First-principles data

Formula  Symmetry  Functional  Magnetization M [μ_B/atom]
Mn4Si  I4/m  r2SCAN  0.00